First-principles data

At the RPBE//rev-vdW-DF2 level, cyclo[CH(O)CH₂CH₂CHCHCH]* → cyclo[CH(O)CH₂CHCHCHCH]* + H* on Ru(10-15) (remark: not checked against measurements) shows a reaction energy (each species adsorbed separately) of -0.32 eV.

At the optB88-vdW//rev-vdW-DF2 level, the loss of one N atom from adsorbed MoN(CO)₂ to the Mo(110) surface, leaving Mo(CO)₂* and N* (remark: this method puts whole depositions too far uphill) shows a reaction energy (each species adsorbed separately) of 0.18 eV.

At the r2SCAN+rVV10 level, the reaction [C2H3O2]* + RuCp2 → C5H5* + [C2H3O2]Ru(C5H5) (RuCp2 = bis(cyclopentadienyl)ruthenium) at a full inhibitor layer of acetic acid (bound by AcOH + OH* → C2H3O2* + H2O; 0.7 per nm²) on methylated a-SiO₂ representing SiOCH, with surface densities of 2.8 nm⁻² for Si-CH₃ and 1.4 nm⁻² for OH (surface cell area 1.45 nm²) (remark: not checked against measurements; one patch of a glass that a learned potential made; the slab may have a lower form) shows a reaction energy (from the separated reactants to the separated products) of 2.81 eV.

According to optB88-vdW//rev-vdW-DF2, C₂H₅ ligand loss (Al(Me-amd)(C₂H₅)* → Al(Me-amd)* + C₂H₅*) on RhAl(110) with mixed Al/Rh termination (Me-amd: N,N'-dimethylacetamidinate) (remark: this method puts whole depositions too far uphill) has a reaction energy (each species adsorbed separately) of 0.24 eV.